Task: estimate the r²SCAN result for Sn substituting for P (next to 3 Ga and 1 In) in In4Ga4P3As5 [P3m1] (1 in 9).
Answer: substitution energy 1.43 eV

Task: estimate the GGA-PBEsol result for Se-site Bi (BiSe) (site 1 of 2) in beryllium cadmium selenide BeCdSe2 [Pna21] (sublattice concentration 1/16).
Answer: substitution energy 3.16 eV

Task: estimate the r²SCAN result for Cd-site Ir (IrCd) in ilmenite CdSnO3 (sublattice concentration 1/8).
Answer: substitution energy 4.07 eV

Task: estimate the r²SCAN result for In-site Cd (CdIn) (site 1 of 2) in ordered In0.5Al0.5P [Aem2] (sublattice concentration 1/8) (remark: doubtful).
Answer: substitution energy 1.25 eV

Task: estimate the MACE-MPA-0 (machine-learned potential) result for Nb-site Mn (MnNb) in A15 Nb3Si [Pm-3n] (sublattice concentration 1/24).
Answer: substitution energy 0.27 eV

Task: estimate the r²SCAN result for P substituting for Te in Ba5Bi2OTe [P4/mmm] (1 in 4) (remark: doubtful).
Answer: substitution energy 2.03 eV

Task: estimate the r2SCAN+SOC result for substitutional Pb (PbCr) (14-fold site) in A15 Cr (sublattice concentration 1/32) (remark: doubtful: it includes the strain energy of another functional's geometry).
Answer: substitution energy 3.46 eV

Q: What does LDA give for Te substituting for Se in Ag2HgSnS2Se2 [C2] (1 in 8) (remark: doubtful: it includes the strain energy of another functional's geometry)?
A: The substitution energy is 0.29 eV.

Task: estimate the PET-MAD-S 1.6 (machine-learned potential) result for Ge-site Si (SiGe) in Ge1 Hg1 Sb2 [I-42d] (sublattice concentration 1/10).
Answer: substitution energy 0.12 eV

Q: What does PET-MAD-S 1.6 (machine-learned potential) give for Te-site Se (SeTe) in zirconium telluride Zr3Te [P4/mmm] (sublattice concentration 1/8)?
A: The substitution energy is -0.17 eV.

Task: estimate the r²SCAN result for Al-site Sn (SnAl) (next to 6 Al, 4 Co and 4 Cu) in Ru-Co-Cu-Al compound RuCoCu2Al4 [P4mm] (sublattice concentration 1/16).
Answer: substitution energy 1.69 eV

Task: estimate the r2SCAN+rVV10 result for Rh substituting for Ni in L12 PtNi3 [Pm-3m] (1 in 24) (remark: doubtful: it includes the strain energy of another functional's geometry).
Answer: substitution energy 0.18 eV

Task: estimate the BLYP result for Cu-site Ni (NiCu) in Sr-Pt-Cu-Al compound Sr2Pt4CuAl3 [P-4m2] (sublattice concentration 1/4) (remark: doubtful: it includes the strain energy of another functional's geometry).
Answer: substitution energy 0.29 eV

Q: What does r²SCAN give for P-site As (AsP) in barium palladium copper phosphide BaPdCu5P2 [P4/mmm] (sublattice concentration 1/8)?
A: The substitution energy is 0.22 eV.

Q: What does r²SCAN give for Sn-site Pd (PdSn) in stannite Cu2HgSnSe4 (sublattice concentration 1/5)?
A: The substitution energy is 1.29 eV.

Task: estimate the TM result for Zn-site Hf (HfZn) (site 2 of 2) in 4H-ZnS (sublattice concentration 1/16) (remark: doubtful: it includes the strain energy of another functional's geometry).
Answer: substitution energy 1.85 eV

Q: What does PET-OMat-S (machine-learned potential) give for V substituting for Ti in Zr2Ti3Ir [R-3m] (1 in 12)?
A: The substitution energy is 0.13 eV.

Q: What does r²SCAN give for vanadium-site Nb (Nb_V) in H1 Te2 V1 [R3m] (sublattice concentration 1/13) (remark: doubtful: it includes the strain energy of another functional's geometry)?
A: The substitution energy is -0.83 eV.

Task: estimate the AM05 result for Sc-site K (KSc) in AlB2-type ScB2 [P6/mmm] (sublattice concentration 1/8) (remark: doubtful: it includes the strain energy of another functional's geometry).
Answer: substitution energy 7.44 eV

Q: What does GGA-PBEsol give for In substituting for Sn in CdSnPSb [I212121] (1 in 8)?
A: The substitution energy is 0.04 eV.

Task: estimate the HSE result for Y-site Ta (TaY) in O7 Si2 Y2 [P21/m] (sublattice concentration 1/8).
Answer: substitution energy 6.15 eV

Q: What does r2SCAN+SOC give for Cu-site Au (AuCu) in copper tin telluride Cu2SnTe3 [Cm] (sublattice concentration 1/10) (remark: doubtful: it includes the strain energy of another functional's geometry)?
A: The substitution energy is 0.29 eV.

Q: What does GGA-PBEsol give for Ge-site C (CGe) (site 1 of 2) in Ge1 Se2 [Fdd2] (sublattice concentration 1/12)?
A: The substitution energy is 3.04 eV.

Q: What does r2SCAN+D3(BJ)-ATM give for S-site Cl (ClS) (site 2 of 6) in As3 S6 Sc1 [P21/m] (sublattice concentration 1/24) (remark: doubtful: it includes the strain energy of another functional's geometry)?
A: The substitution energy is 0.18 eV.